Computed values

Ga_As near the interface of Al$_{2}$O$_{3}$-capped, cation-terminated In$_{0.5}$Ga$_{0.5}$As(001), in the In$_{0.5}$Ga$_{0.5}$As slab, 0.7 Å away from its lower cation-terminated (001) boundary with Al$_{2}$O$_{3}$ (interface no. 2), bonded neighbours 2 Ga and 2 In by r2SCAN (remark: one site in one model; a metastable level in HSE06; includes a wider rearrangement of the stack; the defect moves or rebonds away from this site; not converged with the cell's size; the same calculation in HSE06 missed its lab check) => +1/0 trap level above the In$_{0.5}$Ga$_{0.5}$As valence band edge 0.11 eV